Simulation summary

[r2SCAN meta-GGA] Ni3PdSi4 in Pmm2, (010) surface plane, top layer NiSi, then NiSi and NiSi and, on the other side, top layer PdSi, then NiSi: average surface energy = 1.30 J/m², tensile surface stress averaged over both faces and all in-plane directions = 0.6 N/m
[r2SCAN meta-GGA] monoclinic ZrO2 in P2_1/c, O-vacancy-assisted migration of O-site S, +2 charge state: E_mig within the (1 0 0) plane = 2.34 eV, upper-bound migration barrier for 3D percolation = 2.42 eV
[r2SCAN meta-GGA] LaPd6Ga4 in P-6m2, (10-10) surface plane, top layer a half-occupied layer of La, then 2 Pd and, on the other side, top layer a half-occupied layer of La, then Pd: average surface energy = 1.43 J/m², tensile surface stress averaged over both faces and all in-plane directions = 1.5 N/m
[r2SCAN with HSE06 band edges] Al2Sn(BO3)2F2 in I4_1/amd, In-on-Sn substitution (In_Sn), in the growth that favours it most: formation energy (E_F = E_g/2) = 1.22 eV
[r2SCAN meta-GGA] AgRuF6 in R-3, (10-14) surface, ending in F over F: surface energy γ = 0.25 J/m²
[r2SCAN meta-GGA] antiperovskite Co4N: atomic volume = 10.2 Å3/atom
[HSE06 hybrid DFT] Zn3GeF8 in Cm, (010) surface plane, top layer Zn3GeF8, then Zn3GeF8, from the bulk band edges: ionization potential (IP) = 7.88 eV
[r2SCAN with HSE06 band edges] Na3Ag3W2O6F6 in R-3, O vacancy (V_O) (remark: further charges may be stable): unpaired-electron count n_unp at a net charge of +2 = 0.00, unpaired-electron count n_unp at a net charge of 0 = 0.00, unpaired-electron count n_unp at a net charge of -1 = 1, unpaired-electron count n_unp at a net charge of -2 = 0.00